First-principles data

r2SCAN + T-matrix and Boltzmann transport gives Al incorporated on the Sn sublattice in rutile SnO2 (No. 136) (charge state -1, free-carrier scattering neglected, defect concentration 1 × 10²⁰ cm⁻³) (remark: this method missed its lab check on dopants that give free carriers; the defect's scattering is probably a little low) an in-plane (⊥ c) lattice thermal conductivity at 300 K of 34.1 W/m·K and a κ_ph(300 K) along c of 47.8 W/m·K.

r2SCAN+rVV10 predicts that Ti-doped t-ZrO2 (P42/nmc, 37.5% Ti on cation sites) (unstressed, disorder represented by a single Zr20Ti12O64 quasirandom cell) (remark: this method missed its lab check; the tetragonal cell is distorted, and is tetragonal only on average) has a direction-averaged clamped-strain static permittivity of 43.6, a minimum principal static dielectric constant (clamped, constant strain) of 21.3, an intermediate principal static dielectric constant at constant strain of 47.3 and a largest principal static ε_r at constant strain of 62.1.

r2SCAN+rVV10 predicts that the reaction Mg(C5H5)2(g) + H* → MgC5H5* + C5H6(g) (exchange with a surface group; the molecule's C atom bonds to the surface group's H atom, and the rest of the molecule stays on the surface) at a surface N atom on hydrogen-covered In0.25Ga0.75N(000-1) (three out of four top-layer atoms carry H, 1.11 nm² simulation cell) (remark: one random arrangement of the alloy) has a ZPE correction to the activation barrier, relative to the adsorbed state of -0.16 eV, a ΔE_ZPE of the TS with respect to the separated reactants of -0.16 eV, a ZPE contribution to the adsorption energy of the precursor state before reaction of 0.00 eV and a ZPE correction to the reaction energy, separated reactants → separated products of -0.06 eV.

DFT (r2SCAN) predicts that N incorporated on the C sublattice neighboring a Si vacancy defect in 4H-SiC (4H polytype, charge state -1, point group Cs) has an average N–Si bond length over 3 bonds to the defect N of 1.767 Å and a net integrated spin magnetization of 2 μ_B.

LAK + Boltzmann transport gives Al/Mo(211) (bcc) with one Al adatom per cell (cell cross-section parallel to the surface: 146 Å²) (remark: the same calculation in r2SCAN missed its lab check) a diffuse scattering fraction 1 - p (0 for specular scattering) of 0.568, a surface-scattering contribution to the resistivity–thickness product per surface, thick-film limit, averaged over current directions of 6.74 μΩ cm nm, a surface-scattering contribution to the resistivity–thickness product per surface, thick-film limit, current along [1-1-1] of 6.13 μΩ cm nm, a surface-scattering contribution to the resistivity–thickness product per surface, thick-film limit, current along [01-1] of 7.35 μΩ cm nm, a σ_d (diffuse scattering, per defect) of 29.9 Å² and a surface-defect resistivity increase times thickness, referred to the clean surface, per 1 nm⁻² of defects of 3.54 μΩ cm nm.

r2SCAN on HSE06 geometries gives Si incorporated on the Hf sublattice neighboring a native O interstitial in monoclinic HfO2 (No. 14) (charge +1, spin 1/2, about C1 symmetry, nucleus: O with 1 Si at 1.77 Å and 2 Hf at 2.08 to 2.18 Å, 2.28 Å from the atom with the most spin) a ¹⁷O quadrupole coupling constant of -2.80 MHz and an atomic spin population (Voronoi partitioning) of 0.110 electrons.

transition-state theory on rev-vdW-DF2//r2SCAN+rVV10 predicts that the reaction C6H6N* + H2 → aniline + H* at a full inhibitor layer of aniline (bound by aniline → C6H6N* + ½ H2; 1.9 per nm²) on bare Ru(0001) (1.57 nm² cell, gas at 10 Pa) (remark: r2SCAN+rVV10 missed its lab check on layers' densities and losses; the loss may only thin the layer) has a log10 of the net turnover frequency in s⁻¹ at 150 °C, neglecting competing reactions of -11.6, a log10 of the net turnover frequency in s⁻¹ at 250 °C, neglecting competing reactions of -7.8, a log10 of the net turnover frequency in s⁻¹ at 350 °C, neglecting competing reactions of -5.2 and a log10 of the net turnover frequency in s⁻¹ at 450 °C, neglecting competing reactions of -3.3.

ωB97M-V//ωB97X-D3(BJ) gives dissociative electron attachment to gas-phase InCl3(OH2) producing InCl3⁻ and H2O (remark: not checked against measurements) a 0 K thermochemical limit for the reaction of -1.61 eV.